First-principles data

Q: What does r2SCAN+rVV10 give for the reaction C11H19O2* + H2 → Hthd + H* at a full inhibitor layer of 2,2,6,6-tetramethyl-3,5-heptanedione (enol) (bound by Hthd + NH2* → C11H19O2* + NH3; 1.7 per nm²) on a-Si₃N₄ with an areal density of 4.3 per nm² for NH₂ and 4.3 per nm² for NH (1.16 nm² of surface per supercell) (remark: its edge-sharing tetrahedra may be unusually reactive; one patch of a glass that a learned potential made; the slab has a lower form)?
A: The H-Si distance of the bond formed in the reaction, in the product geometry is 1.48 angstrom.

Q: What does r2SCAN+rVV10 give for the reaction H2(g) + Cl* → H* + HCl(g) (exchange with a surface group; the two bonds swap partners) at a surface Si atom that is rebonded to a step on Cl-terminated Si(001)-(2×1) with rebonded SB steps (slab model with a 4.73 nm² lateral cell)?
A: The H–Si distance for the bond formed in the reaction, in the product is 1.49 angstrom.

Task: estimate the r2SCAN+rVV10 result for the reaction GeH2* → GeH* + H* (decomposition of an adsorbed fragment; the group's H moves to a surface Si atom that is two bonds from its site) bridging the two atoms of one dimer (Si and Si) on otherwise clean Si0.5Ge0.5(001)-2×1, strained to the lattice of Si (−2.0%) (2.36 nm² cell) (remark: one random arrangement of the alloy).
Answer: H–Si distance for the bond formed in the reaction, in the product 1.49 angstrom

Task: estimate the r2SCAN+rVV10 result for the reaction SiH2* → SiH* + H* (decomposition of an adsorbed fragment; the group's H moves to a surface Si atom that is two bonds from its site) bridging the two atoms of one dimer (Si and Si) on otherwise clean Si(001)-2×1 with one P atom in the nearest like top site not bonded to the site (slab model with a 2.36 nm² lateral cell).
Answer: H–Si distance for the bond formed in the reaction, in the product 1.49 angstrom

Task: estimate the r2SCAN+rVV10 result for the reaction C5HF6O2* + H2 → Hhfac + H* at a full inhibitor layer of hexafluoroacetylacetone (enol) (bound by Hhfac + OH* → C5HO2F6* + H2O; 0.7 per nm²) on methylated a-SiO₂ representing SiOCH, with surface densities of 2.8 nm⁻² for Si-CH₃ and 1.4 nm⁻² for OH (1.45 nm² of surface per supercell) (remark: one patch of a glass that a learned potential made; the slab may have a lower form).
Answer: H-Si distance of the bond formed in the reaction, in the product geometry 1.47 angstrom